First-principles data

DFT-LDA predicts that As<sub>S</sub> in a sheet of TaSSe (1-in-12 replacement) (remark: doubtful: it includes the strain energy of another functional's geometry) has an energy of substitution of 2.5 eV.
PET-OMat-S (machine-learned potential) gives N<sub>C</sub> (next to 1 Si) in SnSi<sub>4</sub>C<sub>3</sub>Ge<sub>2</sub> (space group P3m1, no. 156) (1-in-9 replacement) an energy of substitution of -0.5 eV.
r²SCAN+rVV10 gives Ag<sub>Rh</sub> in GaRh<sub>2</sub>V (space group I4/mmm, no. 139) (1-in-16 replacement) (remark: doubtful: it includes the strain energy of another functional's geometry) an energy of substitution of 1.9 eV.
MACE-MPA-0 (machine-learned potential) predicts that a vanadium-for-tantalum substitution (site 2 of 2) in WNbTa<sub>2</sub>S<sub>8</sub> (space group P3m1, no. 156) (1-in-6 replacement) (remark: doubtful: it includes the strain energy of another functional's geometry) has an energy of substitution of 0.6 eV.
PET-OMAD-S (machine-learned potential) predicts that Ge<sub>Mg</sub> (6-fold site) in magnesium orthosilicate (space group Cmc2<sub>1</sub>, no. 36) (1-in-20 replacement) has an energy of substitution of 5.0 eV.
vdW-DF-cx predicts that Ru<sub>Bi</sub> in Bi<sub>2</sub>Si<sub>3</sub>O<sub>9</sub> (space group P6<sub>3</sub>/m, no. 176) (1-in-4 replacement) (remark: doubtful: it includes the strain energy of another functional's geometry) has an energy of substitution of 3.4 eV.
DFT (r2SCAN) predicts that Sc<sub>Y</sub> in a sheet of Y<sub>2</sub>CI<sub>2</sub> (1-in-14 replacement) has an energy of substitution of 0.4 eV.
hybrid DFT (HSE06) predicts that Sb<sub>Ca</sub> in brownmillerite-type dicalcium aluminate (1-in-8 replacement) has an energy of substitution of 7.0 eV.
MACE-MPA-0 (machine-learned potential) predicts that Br substituting for Se (site 2 of 2) in Zn4SSeTe2 (space group R3m) (1 in 6) has an energy of substitution of 0.3 eV.
hybrid DFT (HSE06) gives S<sub>O</sub> (site 2 of 5) in VY<sub>2</sub>O<sub>5</sub> (space group C2/c, no. 15) (1-in-20 replacement) an energy of substitution of 2.9 eV.
hybrid DFT (HSE06) predicts that Co<sub>Si</sub> (site 3 of 4) in SiGe (space group R3, no. 146) (1-in-24 replacement) (remark: doubtful: it includes the strain energy of another functional's geometry) has an energy of substitution of 1.7 eV.
DFT (r2SCAN) gives Ir substituting for W in WB (space group C2/c) (1 in 14) an energy of substitution of 1.4 eV.
PET-MAD-S 1.6 (machine-learned potential) gives Al substituting for Ga in Sc5Pt4Ga (space group P4/mmm) (1 in 4) an energy of substitution of 0.2 eV.
BEEF-vdW predicts that Ag<sub>Ti</sub> (site 2 of 3) in Al<sub>2</sub>WTi<sub>3</sub>C<sub>2</sub> (space group P3m1, no. 156) (1-in-12 replacement) (remark: doubtful: it includes the strain energy of another functional's geometry) has an energy of substitution of 4.0 eV.
r²SCAN+rVV10 predicts that Cd substituting for In (site 1 of 2) in CrAu12In3 (space group P4/mmm) (1 in 6) (remark: doubtful: it includes the strain energy of another functional's geometry) has an energy of substitution of -0.1 eV.
r²SCAN+D3(BJ)-ATM predicts that Zn<sub>Ga</sub> in Sn<sub>2</sub>GaIn (space group P4/mmm, no. 123) (1-in-8 replacement) (remark: doubtful: the k-mesh, or the interpolation on it, may be too coarse) has an energy of substitution of 0.7 eV.
PBEsol+SOC gives Y<sub>Mo</sub> in Ir<sub>3</sub>Mo (space group P6<sub>3</sub>/mmc, no. 194) (1-in-6 replacement) (remark: doubtful: it includes the strain energy of another functional's geometry) an energy of substitution of -0.2 eV.
DFT (r2SCAN) gives Bi<sub>Sn</sub> in Sn<sub>2</sub>ZnPt<sub>9</sub> (space group P4/mmm, no. 123) (1-in-8 replacement) an energy of substitution of 1.3 eV.
PET-OMat-S (machine-learned potential) gives a vanadium-for-zirconium substitution in Pt<sub>2</sub>ZrSe<sub>6</sub> (space group P-3m1, no. 164) (1-in-4 replacement) (remark: doubtful: it includes the strain energy of another functional's geometry) an energy of substitution of 2.4 eV.
r²SCAN+rVV10 predicts that Pb substituting for Al in Ti3ZnAl2 (space group P4/mmm) (1 in 18) has an energy of substitution of 1.1 eV.
BEEF-vdW predicts that Mn<sub>Cr</sub> (site 2 of 2) in MoWCr<sub>2</sub>C<sub>4</sub> (space group Pmm2, no. 25) (1-in-8 replacement) (remark: doubtful: it includes the strain energy of another functional's geometry) has an energy of substitution of 0.2 eV.
optB88-vdW gives Ir<sub>Sn</sub> in CdI2-type tin diselenide (1-in-9 replacement) an energy of substitution of -0.2 eV.
hybrid DFT (HSE06) gives Cr substituting for Mo (site 1 of 2) in delta-MoN (space group P63mc) (1 in 16) an energy of substitution of 0.9 eV.
DFT-LDA predicts that Cu<sub>Ir</sub> in IrTa<sub>4</sub> (space group I4/m, no. 87) (1-in-5 replacement) (remark: doubtful: it includes the strain energy of another functional's geometry) has an energy of substitution of 2.1 eV.